Calculated properties

Calculations on Cu3O4 (space group P21/c) with r²SCAN+U yield a formation energy of -0.59 eV per atom.
With r²SCAN+rVV10, we obtain for NaCuO2 (sodium cuprate(III)) (space group C2/m) a density of 4.43 g/cm³, an energy above competing phases of -87 meV/atom and a cohesive energy of 3.93 eV/atom.
Calculations on a (114)-oriented Ru2NbTi surface (space group P4/mmm) with DFT (PBEsol) yield a work function of 3.99 eV.
Calculations on LiSiC2 (space group I41/amd) with r2SCAN meta-GGA yield a net magnetic moment of 0.00 μB per atom.
Calculations on Sn4AlGaRb2 (space group Cc) with HSE06 hybrid DFT yield a calculated least direct gap of 0.84 eV.
Calculations on CaSi3F (space group P-3m1) with r2SCAN meta-GGA yield a bulk modulus of 82 GPa.
With r2SCAN meta-GGA, we obtain for the (001) surface of Cs2WO3(TeO3) (space group Pnma) a surface energy of 0.20 J/m².
Calculations on TiZrSc2Y2Ca2O12 (space group Pc) with r²SCAN, of the electrons alone, at long wavelengths yield a birefringence of 0.040 and a refractive index of 2.125.